crystal, system, method, remark, result
"amorphous SiO2 with 4.1 OH per nm², carrying the product of O-H* + Mo(MeCp)(CO)2(NO) → O-Mo(CO)2(NO)* + MeCpH", "reaction Mo(CO)2(NO)* + H2 → MoH(CO)2(NO)* + H* (with that H on an atom that held the fragment), 1.45 nm² cell, gas at 10 Pa", transition-state theory on r2SCAN+rVV10, not checked against measurements; one patch of a glass that a learned potential made; the slab has a lower form; with estimated vibrations, log10 of the prefactor of the reaction from the adsorbed state in s⁻¹ (250 °C) 13.2; log10 of the rate constant of the reaction from the adsorbed state in s⁻¹ (250 °C) 4.2
bare Cu(111), "reaction Ru(EtCp)(dmpd) → Ru(dmpd)* + EtCp* (Ru(EtCp)(dmpd) = (2,4-dimethylpentadienyl)(ethylcyclopentadienyl)ruthenium) at a full inhibitor layer of butanethiol (bound by BuSH → C4H9S* + ½ H2; 6.1 per nm²), less one molecule per cell,, 1.48 nm² cell, gas at 10 Pa", transition-state theory on r2SCAN+rVV10, "not checked against measurements; a surface atom is drawn up, over an unknown barrier; from a constrained structure, not a true saddle; its electronic state is in doubt; with estimated vibrations", log10 of the prefactor of the reaction from the adsorbed state in s⁻¹ (250 °C) 13.6; log10 of the rate constant of the reaction from the adsorbed state in s⁻¹ (250 °C) -31.2
clean TiN(100) surface, "reaction [C3H4F3S]* + Ru(tmm)(CO)3 → [C3H4F3S]Ru(tmm)(CO)2* + CO (Ru(tmm)(CO)3 = tricarbonyl(trimethylenemethane)ruthenium) at a full inhibitor layer of CF3C2H4SH (bound by CF3C2H4SH → C3H4SF3* + ½ H2; 5.6 per nm²), less one molecule per cell,, 1.78 nm² supercell, gas pressure 10 Pa", transition-state theory on r2SCAN+rVV10, "not checked against measurements; from a constrained structure, not a true saddle; its electronic state is in doubt; with estimated vibrations", log10 of the prefactor of the reaction from the adsorbed state in s⁻¹ (250 °C) 11.3; log10 of the rate constant of the reaction from the adsorbed state in s⁻¹ (250 °C) -32.5
a-HfO2 (6.7 OH/nm²), "reaction acetone → C3H5O* + H* (as an enolate), 1.19 nm² supercell, gas pressure 10 Pa", transition-state theory on r2SCAN+rVV10, this method missed its lab check on sticking probabilities; one patch of a glass that a learned potential made; with estimated vibrations, log10 of the prefactor of the reaction from the adsorbed state in s⁻¹ (250 °C) 11.2; log10 of the rate constant of the reaction from the adsorbed state in s⁻¹ (250 °C) 4.7
amorphous-like RuO2 layer on Ru(0001) with 3.8 surface OH per nm² (modelling Ru's native oxide), "reaction Ru(tmm)(CO)3 → Ru(tmm)(CO)2* + CO (Ru(tmm)(CO)3 = tricarbonyl(trimethylenemethane)ruthenium) at a full inhibitor layer of aniline (bound by aniline + OH* → C6H6N* + H2O; 3.8 per nm²), 1.57 nm² supercell, gas pressure 10 Pa", transition-state theory on r2SCAN+rVV10, "not checked against measurements; from a constrained structure, not a true saddle; one patch of a glass that a learned potential made; with estimated vibrations", log10 of the prefactor of the reaction from the adsorbed state in s⁻¹ (250 °C) 12.8
"Ru(0001), with a full layer of H in fcc hollows", "reaction Ru(dmbd)(CO)3 → Ru(dmbd)(CO)2* + CO* (Ru(dmbd)(CO)3 = tricarbonyl(2,3-dimethylbutadiene)ruthenium), 1.01 nm² cell, gas at 10 Pa", transition-state theory on r2SCAN+rVV10, this method missed its lab check on sticking probabilities; another reaction may be faster; the saddle may be that of another motion; with estimated vibrations, log10 of the prefactor of the reaction from the adsorbed state in s⁻¹ (250 °C) 14.5; log10 of the rate constant of the reaction from the adsorbed state in s⁻¹ (250 °C) 5.8
"Mo(110)-(2×1)-O (0.5 ML, threefold hollow sites)", "reaction HfCl4 → HfCl3* + Cl* at a full inhibitor layer of butanethiol (bound by BuSH → C4H9S* + ½ H2; 5.0 per nm²), less one molecule per cell,, 1.82 nm² supercell, gas pressure 10 Pa", transition-state theory on r2SCAN+rVV10, "not checked against measurements; from a constrained structure, not a true saddle; the inhibitors move aside, over an unknown barrier; the reference layer relaxed to a lower form; the top may be a constrained point on the way into the layer; with estimated vibrations", log10 of the prefactor of the reaction from the adsorbed state in s⁻¹ (250 °C) 12.2; log10 of the rate constant of the reaction from the adsorbed state in s⁻¹ (250 °C) 12.5
clean (110) surface of tungsten, "reaction [C4H9S]* + Mo(MeCp)(CO)2(NO) → MeCp* + [C4H9S]Mo(CO)2(NO) (Mo(MeCp)(CO)2(NO) = dicarbonyl(methylcyclopentadienyl)(nitrosyl)molybdenum) at a full inhibitor layer of butanethiol (bound by BuSH → C4H9S* + ½ H2; 6.1 per nm²), less one molecule per cell,, 1.48 nm² supercell, gas pressure 10 Pa", transition-state theory on r2SCAN+rVV10, "not checked against measurements; from a constrained structure, not a true saddle; the reference layer relaxed to a lower form; with estimated vibrations", log10 of the prefactor of the reaction from the adsorbed state in s⁻¹ (250 °C) 8.9; log10 of the rate constant of the reaction from the adsorbed state in s⁻¹ (250 °C) -18.7